We ran HSEsol on La3GaSe6 (No. 36) and found that its calculated energy gap is 2.45 eV.

We ran DFT (r2SCAN) on Y2Pt (No. 62) and found that its D_calc is 8.20 g/cc, its E_compound − E_competing phases is -18 meV/atom, its crystal binding energy relative to isolated atoms is 5.64 eV atom⁻¹ and its density of states at the Fermi level is 0.93 per eV per atom.

When crednerite CuMnO2 is calculated with r2SCAN+U, the calculated energy gap is 0.75 eV.

We ran a fit to the RPA's screening (on r2SCAN's bands) on MgCdZn2S4 (No. 121) and found that its inverse screening radius is 1.25 Å⁻¹.

When a (01-18)-oriented surface of TiV2C2 (No. 166) is calculated with DFT (r2SCAN), the workfunction is 3.94 eV.

We ran DFT (PBEsol) on a (11-23)-oriented surface of CaNi4B (No. 191) (no spin) and found that its surface formation energy is 2.10 J/m².

We ran r2SCAN+rVV10, averaged at 300 K on LiAlSe2 (lithium aluminum selenide) (No. 33) and found that its direction-averaged hole mass is 1.27 m₀.

We ran DFT (r2SCAN) on Sr23PbNb4O32 (Cm) and found that its calculated energy gap is 0.25 eV.

When B2 RuGa is calculated with DFT (r2SCAN), the D_calc is 10.52 g/cc, the crystal binding energy relative to isolated atoms is 4.88 eV atom⁻¹ and the density of states at the Fermi level is 0.881 per eV per atom.

We ran DFT (r2SCAN) on a (0001)-oriented surface of Fe6Ga2Al (No. 164) and found that its surface formation energy is 1.68 J/m².

We ran RPBE on the (131) surface of SmNiSi3 (Cmmm) (remark: on (131), C next to Ni and Sm, H to Ni, Si and Sm) and found that its dissociative chemisorption energy of CH4 with fragments on neighbouring sites at the RPBE level is 0.75 eV.

We ran DFT (r2SCAN) on Cu2HfGa (P63/mmc) and found that its degree of current spin polarization (negative when minority-spin dominated) is 0.00 %, its smallest unscreened plasma frequency for any polarisation direction is 3.77 eV, its largest plasma energy ħω_p along any direction is 4.12 eV, its ρλ product is 16.0 10⁻¹⁶ Ω m², its resistivity–mean free path product along the most favorable axis is 14.5 10⁻¹⁶ Ω m² and its ρλ along the worst axis is 16.8 10⁻¹⁶ Ω m².

When a (210)-oriented surface of TaNiSi (No. 62) is calculated with DFT (r2SCAN), the E_ads(N) from r2SCAN is -1.59 eV.

When K2MgGeTe4 (No. 121) is calculated with the study of doping limits (r2SCAN+rVV10, against HSE06's band edges), the EF − EV at the p-type doping limit is 0.23 eV, the n-type Fermi-level limit below EC is -0.28 eV and the higher of the two doping limits, each measured into the gap from its band edge is 0.23 eV.

When Mg3NiO4 (No. 221) is calculated with r2SCANh, the total magnetic moment per atom is 0.00 μB per atom.

When CsTmCdTe3 (No. 63) is calculated with hybrid DFT (HSE06), the formation energy from the elements is -1.25 eV atom⁻¹.

When Pd3Cu13 (No. 38) is calculated with DFT (r2SCAN), the modulus of rigidity (G) is 54 GPa and the tensile modulus is 145 GPa.

When Ca2HfO4 (Pbam) is calculated with G₀W₀@r2SCAN (with r2SCAN's spin-orbit coupling added), the calculated spin-orbit-corrected G0W0 minimum direct gap is 6.27 eV and the calculated difference between the direct and fundamental band gaps (G0W0+SOC) is 0.00 eV.

We ran r2SCAN+rVV10, without spin-orbit coupling, over all directions on Zn2TaN3 (No. 36) and found that its electron band mass is 0.79 m₀.

When Pb2ZrTiO6 (PZT 50/50) (No. 99) is calculated with G₀W₀@r2SCAN (with r2SCAN's spin-orbit coupling added), the calculated spin-orbit-corrected G0W0 minimum direct gap is 3.86 eV and the calculated difference between the direct and fundamental band gaps (G0W0+SOC) is 0.26 eV.

When LaMgB3O7 (No. 67) is calculated with DFT (r2SCAN), the total magnetic moment per atom is 0.00 μB per atom.

When Co at an interstitial site in NiCu15 (No. 187) is calculated with DFT (r2SCAN) (remark: with the framework broken), the binding energy of a single interstitial Co atom is -3.95 eV.

We ran DD-RSH-CAM with spin-orbit coupling on CuPt-ordered GaAlAs2 and found that its calculated bandgap difference (lowest direct − fundamental, DD-RSH-CAM) is 0.00 eV.

We ran DFT (r2SCAN) on a (110)-oriented surface of W7Mo24Fe (No. 225) and found that its surface formation energy is 3.09 J/m².